Ca5Sb3H in Pnma was studied in the Wannier-Mott model (on r²SCAN's masses and permittivity), where its a_exc (Wannier-Mott) equals 11.0 Å and its Wannier-Mott exciton binding energy equals 0.074 eV.
Within the Wannier-Mott model (on r²SCAN's masses and permittivity), GaCuTe2 in C222 is found to have an a_exc (Wannier-Mott) of 114.2 Å and a Wannier-Mott exciton binding energy of 0.005 eV.
Li7Ag2As3 in Imm2 was studied in the Wannier-Mott model (on r²SCAN's masses and permittivity), where its a_exc (Wannier-Mott) equals 78.4 Å and its Wannier-Mott exciton binding energy equals 0.008 eV.
Within the Wannier-Mott model (on r²SCAN's masses and permittivity), Sn2AlCuP4 in I-42m is found to have an a_exc (Wannier-Mott) of 79.4 Å and a Wannier-Mott exciton binding energy of 0.008 eV.
Cu2Ga4Te7 in C2 was studied in the Wannier-Mott model (on r²SCAN's masses and permittivity), where its a_exc (Wannier-Mott) equals 76.9 Å and its Wannier-Mott exciton binding energy equals 0.009 eV.
Within the Wannier-Mott model (on r²SCAN's masses and permittivity), BaGa3SCl3 in Pm-3m is found to have an a_exc (Wannier-Mott) of 24.1 Å and a Wannier-Mott exciton binding energy of 0.043 eV.
Within the Wannier-Mott model (on r²SCAN's masses and permittivity), Ta2BaS4 in Pmm2 is found to have an a_exc (Wannier-Mott) of 27.1 Å and a Wannier-Mott exciton binding energy of 0.025 eV.
Within the Wannier-Mott model (on r²SCAN's masses and permittivity), CuAlGeSiAs4 in I-4 is found to have an a_exc (Wannier-Mott) of 106.1 Å and a Wannier-Mott exciton binding energy of 0.005 eV.
Within the Wannier-Mott model (on r²SCAN's masses and permittivity), CuNaTe in P4/nmm is found to have an a_exc (Wannier-Mott) of 39.3 Å and a Wannier-Mott exciton binding energy of 0.025 eV.
Cd4P5I in I-4 was studied in the Wannier-Mott model (on r²SCAN's masses and permittivity), where its a_exc (Wannier-Mott) equals 51.3 Å and its Wannier-Mott exciton binding energy equals 0.016 eV.
Nb3Ba2CsO10 in P4/mmm was studied in the Wannier-Mott model (on r²SCAN's masses and permittivity), where its a_exc (Wannier-Mott) equals 5.9 Å and its Wannier-Mott exciton binding energy equals 0.278 eV.
Zn3BO3As in R3c was studied in the Wannier-Mott model (on r²SCAN's masses and permittivity), where its a_exc (Wannier-Mott) equals 17.3 Å and its Wannier-Mott exciton binding energy equals 0.063 eV.